r2SCAN meta-GGA predicts that PdGaF6 (010) in No. 2 (film thickness 11.2 Å) has an electronic density of states near the Fermi level (within about 0.2 eV) of 0.469 states/eV per atom.